Q: What does r²SCAN+rVV10 with HSE06 band edges give for a MoTeS/SnSe2 van der Waals heterostructure (remark: this method failed a lab check: barrier for holes)?
A: The VBO (bottom layer − the top layer) is -0.275 eV.

Q: What does r²SCAN+rVV10 with HSE06 band edges give for PtSSe on ZrS2 (remark: this method failed a lab check: barrier for holes)?
A: The VBO (bottom layer − the top layer) is -0.903 eV.

Q: What does r²SCAN+rVV10 with HSE06 band edges give for a WTeS/WTeSe van der Waals heterostructure (remark: this method failed a lab check: barrier for holes)?
A: The VBO (bottom layer − the top layer) is 0.601 eV.

Q: What does r²SCAN+rVV10 with HSE06 band edges give for a ZrSSe/MoSTe van der Waals heterostructure (remark: unreliable, as it has next to no gap; this method failed a lab check: barrier for holes)?
A: The VBO (bottom layer − the top layer) is 1.081 eV.

Q: What does r²SCAN+rVV10 with HSE06 band edges give for a MgAl2S4/HfNBr van der Waals heterostructure (remark: this method failed a lab check: barrier for holes)?
A: The VBO (bottom layer − the top layer) is -1.052 eV.

Task: estimate the r²SCAN+rVV10 with HSE06 band edges result for a WTe2/MoSeS van der Waals heterostructure (remark: this method failed a lab check: barrier for holes).
Answer: VBO (bottom layer − the top layer) -1.493 eV

Q: What does r²SCAN+rVV10 with HSE06 band edges give for MgPSe3 on MoSi2N4 (remark: this method failed a lab check: barrier for holes)?
A: The VBO (bottom layer − the top layer) is 0.595 eV.

Task: estimate the r²SCAN+rVV10 with HSE06 band edges result for a GaS/MoxW1−xSe2 (x = 0.75) van der Waals heterostructure (remark: this method failed a lab check: barrier for holes).
Answer: VBO (bottom layer − the top layer) 1.285 eV

Task: estimate the r²SCAN+rVV10 with HSE06 band edges result for In2Se3-oct on GeH (remark: unreliable, as it has next to no gap; this method failed a lab check: barrier for holes).
Answer: VBO (bottom layer − the top layer) 1.290 eV

Task: estimate the r²SCAN+rVV10 with HSE06 band edges result for a SnS/CdI2 van der Waals heterostructure (remark: this method failed a lab check: barrier for holes).
Answer: VBO (bottom layer − the top layer) -1.603 eV

Task: estimate the r²SCAN+rVV10 with HSE06 band edges result for a ZrSeS/HfS2 van der Waals heterostructure (remark: this method failed a lab check: barrier for holes).
Answer: VBO (bottom layer − the top layer) -0.626 eV

Task: estimate the r²SCAN+rVV10 with HSE06 band edges result for a PtTeS/MoSeS van der Waals heterostructure (remark: this method failed a lab check: barrier for holes).
Answer: VBO (bottom layer − the top layer) 0.129 eV

Task: estimate the r²SCAN+rVV10 with HSE06 band edges result for WSSe on Mo0.25W0.75S2 (remark: this method failed a lab check: barrier for holes).
Answer: VBO (bottom layer − the top layer) -0.702 eV

Q: What does r²SCAN+rVV10 with HSE06 band edges give for a MoTeS/GaS van der Waals heterostructure (remark: this method failed a lab check: barrier for holes)?
A: The VBO (bottom layer − the top layer) is -0.601 eV.

Q: What does r²SCAN+rVV10 with HSE06 band edges give for a BiOBr/WSi2N4 van der Waals heterostructure (remark: this method failed a lab check: barrier for holes)?
A: The VBO (bottom layer − the top layer) is 2.280 eV.

Q: What does r²SCAN+rVV10 with HSE06 band edges give for a WTe2/PtTe2 van der Waals heterostructure (remark: this method failed a lab check: barrier for holes)?
A: The VBO (bottom layer − the top layer) is 0.266 eV.